First-principles data

[r²SCAN] cubic Mo₆CoAg (space group Pm-3, No. 200), substitutional Pt impurity at the Ag site, site fraction 1/4 (remark: doubtful): net spin moment of the cell = 10.13 μB
[vdW-DF2] trigonal ZnTiF₆ (space group P-31c, No. 163), neutral vacancy on the Zn sublattice, supercell of 48 atoms: net spin moment of the cell = 2.002 μB, largest spin moment on one atom = 0.136 μB
[r²SCAN] rhombohedral CaZnAsH (space group R-3m, No. 166), neutral vacancy on the H sublattice, supercell of 56 atoms: net spin moment of the cell = 1 μB, largest spin moment on one atom = 0.114 μB
[GGA-PBEsol] double perovskite Sr₂AlNbO₆, substitutional Mo impurity at the Al site, site fraction 1/4: net spin moment of the cell = 3 μB, largest spin moment on one atom = 1.280 μB
[GGA-PBEsol] NaSrRhF6 (space group P312), La substituting for Sr, 25% La: net spin moment of the cell = 1 μB, largest spin moment on one atom = 0.351 μB
[r²SCAN] monoclinic MgBeSe₂ (space group Cm, No. 8), substitutional Cl impurity at the Se site (next to 1 Be), site fraction 1/24: net spin moment of the cell = 1 μB, largest spin moment on one atom = 0.192 μB
[r²SCAN] monoclinic Al₈P₃As₄Sb (space group Pm, No. 6), neutral vacancy on the As sublattice (site 3 of 4), supercell of 64 atoms: net spin moment of the cell = 1 μB, largest spin moment on one atom = 0.188 μB
[r²SCAN] Rb2KAt3 (space group P-3m1), neutral Rb vacancy, 24-atom cell: net spin moment of the cell = 0.976 μB, largest spin moment on one atom = 0.127 μB
[GGA-PBEsol] monoclinic Y₃Sc₃In₂N₈ (space group Pm, No. 6), substitutional Ge impurity at the In site (site 1 of 2), site fraction 1/4 (remark: doubtful: the moment doesn't fit the electron count, so bands are partly filled on this k-mesh): net spin moment of the cell = 0.834 μB, largest spin moment on one atom = 0.142 μB
[r2SCAN+rVV10] orthorhombic AgSe₂NbO₇ (space group Cmcm, No. 63), substitutional Al impurity at the Se site, site fraction 1/8: net spin moment of the cell = 1 μB, largest spin moment on one atom = 0.332 μB
[HLE17] LaSe2 (space group C2/m), Sb substituting for Se (next to 4 La and 1 Se), 1 in 16: net spin moment of the cell = 1 μB, largest spin moment on one atom = 0.290 μB
[HSE] tetragonal Cs₂AgAuCl₂Br₄ (space group I4/mmm, No. 139), substitutional Se impurity at the Cl site, site fraction 1/8: net spin moment of the cell = 1 μB
[DD-RSH-CAM] trigonal In₄GaAlP₆ (space group P3m1, No. 156), neutral vacancy on the P sublattice (site 2 of 6), supercell of 48 atoms (remark: doubtful): net spin moment of the cell = 0.500 μB, largest spin moment on one atom = 0.058 μB
[GGA-PBEsol] A-site-ordered perovskite YMn₃Al₄O₁₂, substitutional Cd impurity at the Mn site, site fraction 1/6 (remark: not the ground state; doubtful): net spin moment of the cell = 19 μB
[GGA-PBEsol] orthorhombic MgZnHfO₄ (space group Imma, No. 74), substitutional P impurity at the O site (next to 2 Hf, 1 Mg and 1 Zn), site fraction 1/16: net spin moment of the cell = 1 μB, largest spin moment on one atom = 0.363 μB
[GGA-PBEsol] rhombohedral Na₂AgTlCl₆ (space group R3, No. 146), substitutional Pb impurity at the Tl site, site fraction 1/4 (remark: doubtful): net spin moment of the cell = 0.208 μB, largest spin moment on one atom = 0.023 μB
[rVV10] 2H-WS₂ (space group P6₃/mmc, No. 194), substitutional Gd impurity at the W site, site fraction 1/8 (remark: doubtful): net spin moment of the cell = 4.941 μB, largest spin moment on one atom = 6.747 μB
[HISS] rhombohedral Pt₅Pd₃ (space group R-3m, No. 166), substitutional Ni impurity at the Pd site, site fraction 1/12 (remark: doubtful): net spin moment of the cell = 17.35 μB
[PBEsol+SOC] Li7TaO6 (space group R3), Ge substituting for Li (site 1 of 3), 1 in 14: net spin moment of the cell = 0.974 μB, largest spin moment on one atom = 0.587 μB, largest orbital moment on one atom, in size = 0.460 μB
[LDA] orthorhombic ZnSiN₂ (space group Pna2₁, No. 33), substitutional In impurity at the Si site, site fraction 1/8: net spin moment of the cell = 0.924 μB, largest spin moment on one atom = 0.157 μB
[GGA-PBEsol] triclinic Nb₂O₅ (space group P-1, No. 2), substitutional Co impurity at the Nb site, site fraction 1/8 (remark: doubtful: it relaxed to a cell whose proportions differ from the given one's by over 8%): net spin moment of the cell = 4 μB, largest spin moment on one atom = 2.064 μB
[TM] monoclinic Mg₃Cd₅Te₈ (space group Pm, No. 6), neutral vacancy on the Mg sublattice (site 1 of 3), supercell of 32 atoms (remark: doubtful: the moment doesn't fit the electron count, so bands are partly filled on this k-mesh): net spin moment of the cell = 1.9 μB, largest spin moment on one atom = 0.274 μB
[r2SCAN+rVV10] tetragonal perovskite PbTiO₃, substitutional Re impurity at the Pb site, site fraction 1/8: net spin moment of the cell = 3 μB, largest spin moment on one atom = 1.482 μB
[r2SCAN+D3(BJ)] Li2AgBiCl6 (space group R3), neutral Cl vacancy (site 1 of 2), 30-atom cell: net spin moment of the cell = 1 μB, largest spin moment on one atom = 0.360 μB
[LDA] monoclinic La₂NiZnO₆ (space group C2/m, No. 12), neutral vacancy on the La sublattice, supercell of 40 atoms (remark: doubtful): net spin moment of the cell = 2.907 μB
[AM05] rhombohedral InAl₃P₃Sb (space group R3m, No. 160), neutral vacancy on the In sublattice, supercell of 32 atoms (remark: doubtful: the moment doesn't fit the electron count, so bands are partly filled on this k-mesh): net spin moment of the cell = 0.777 μB, largest spin moment on one atom = 0.193 μB
[LDA+U] tetragonal NpOSe (space group P4/nmm, No. 129), substitutional Cl impurity at the Se site, site fraction 1/8: net spin moment of the cell = 25.19 μB, largest spin moment on one atom = 3.062 μB
[MS-B86bl] orthorhombic Si₂CN₄ (space group Aea2, No. 41), substitutional Ir impurity at the Si site, 25% Ir-doped: net spin moment of the cell = 1 μB, largest spin moment on one atom = 0.501 μB
[GGA-PBEsol] rhombohedral Cd₃Hg₂Se₅ (space group R3m, No. 160), substitutional Cu impurity at the Cd site (site 3 of 3), 8.33% Cu-doped (remark: doubtful: the moment doesn't fit the electron count, so bands are partly filled on this k-mesh): net spin moment of the cell = 0.549 μB, largest spin moment on one atom = 0.115 μB
[LDA] trigonal ZrMo₂O₈ (space group P-3m1, No. 164), substitutional As impurity at the Mo site, 16.7% As-doped: net spin moment of the cell = 1 μB, largest spin moment on one atom = 0.560 μB
[BEEF-vdW] trigonal HgZn₅S₆ (space group P3m1, No. 156), substitutional Cl impurity at the S site (site 5 of 6), site fraction 1/24 (remark: doubtful: the moment doesn't fit the electron count, so bands are partly filled on this k-mesh): net spin moment of the cell = 0.543 μB, largest spin moment on one atom = 0.028 μB
[r²SCAN] rhombohedral Fr₃Cu₃As₂ (space group R-3m, No. 166), substitutional Ge impurity at the As site, site fraction 1/8: net spin moment of the cell = 1 μB, largest spin moment on one atom = 0.156 μB